compound & space group & system & theory & result \\
\hline
Co3V2Si4 & P-3m1 & - & DFT (PBEsol) & density of states within about 0.2 eV of the Fermi energy 0.368 states/eV per atom \\
tungsten molybdenum sulfide WMo3S8 & Cm & under uniaxial strain of +0.5% in the [001] direction & HSE03 & calculated band gap 1.16 eV \\
PbSi5C6 & P3m1 & - & PET-MAD-S 1.6 (machine-learned potential) & modulus of rigidity (Hill average) 136.3 GPa; isotropic Young's modulus in the Voigt–Reuss–Hill (VRH) scheme 328.0 GPa; elastic constant C11 393.8 GPa; elastic constant C12 100.1 GPa; elastic constant C13 62.76 GPa; elastic constant C33 418.4 GPa \\
barium lead tin oxide Ba2PbSnO6 & P4/mmm & - & DFT (PBE) & formation energy -1.90 eV per atom \\
AuAlO2 & P3m1 & - & LDA+U & average vF 1.445 10⁵ m/s \\
gallium aluminum arsenide Ga5AlAs6 & R3 & - & PET-OMat-S (machine-learned potential) & average volume per atom 23.8 Å³ per atom \\
1T-HfS2 & P-3m1 & - & rev-vdW-DF2 & average volume per atom 22.0 Å³ per atom \\
Zn5Se4Te & Imm2 & - & DFT (PBEsol) & formation energy -0.60 eV per atom \\
Cu2HfGeO6 & R3 & at 4 gigapascals & DFT (PBEsol) & average volume per atom 10.1 Å³ per atom \\
copper tin oxide CuSnO2 & I4mm & - & DFT (LDA) & B0 101 GPa \\
IrCo3 & Cmc21 & +1.6% biaxial strain in the (001) plane & DFT (PBE) & maximum first-shell bond length around cobalt 2.656 angstrom; lattice strain perpendicular to the (001) planes -1.072 % \\
cobalt nickel titanium oxide CoNiTi2O6 & R3 & shear strain of +4.5% between the [1-100] and [11-20] directions & rigid-ion Morse (force field) & strain-induced change in total energy 6.556 meV per atom; shear stress 4.445 GPa \\
magnesium indium antimonide Mg14InSb & P-6m2 & - & MACE-MPA-0 (machine-learned potential) & modulus of rigidity (Hill average) 15.37 GPa; isotropic Young's modulus in the Voigt–Reuss–Hill (VRH) scheme 40.82 GPa; elastic constant C11 59.65 GPa; elastic constant C12 28.70 GPa; elastic constant C13 28.07 GPa; elastic constant C33 66.57 GPa \\
chromium manganese silicide Cr4MnSi3 & I4/mcm & - & DFT (PBE) & a 5.992 angstrom; lattice parameter c 10.87 angstrom \\
copper nickel manganese oxide CuNiMn4O8 & F-43m & - & CHGNet 0.3.0 (machine-learned potential) & average volume per atom 11.0 Å³ per atom \\
Pt2Pd2GeNi & Pmmm & - & SevenNet-l3i5 (machine-learned potential) & formation energy -0.12 eV per atom \\